We ran DFT-r2SCAN on Dy3O4F(0001) (R-3m) (remark: 4f levels left out) and found that its IP is 6.53 eV.
When ZnAl2GeSb4 (I-42m) (temperature: 600, bands: hse06, carriers: electrons, doping: 19) is calculated with r2SCAN's bands fitted to HSE06's (with spin-orbit coupling), the HSE06+SOC band gap of the bands used is 0.64 eV.
When YRe2SiC (Cmcm) is calculated with a learned potential, harmonic, on a structure that the potential relaxed and DFT didn't, the minimum optical mode frequency at Γ from a machine-learning force field (MLFF, imaginary modes negative) is -31 cm-1, the ML-potential frequency of the top Gamma-point phonon excluding the LO shift is 865 cm-1, the lowest cell-doubling zone-boundary phonon frequency (MLIP, imaginary modes shown as negative) is -113 cm-1, the frequency of the most unstable phonon mode with a machine-learned interatomic potential (negative, or 0 if all modes are stable) is -113 cm-1 and the highest phonon frequency from a machine-learned interatomic potential is 865 cm-1.
We ran DFT-r2SCAN on KCaTa2O6 (Pmn21) and found that its density ρ is 7.12 g/cc, its ΔE vs. competing phases is 45 meV atom⁻¹, its cohesive energy (E_coh) is 6.61 eV atom⁻¹ and its DOS at EF is 0.19 per eV per atom.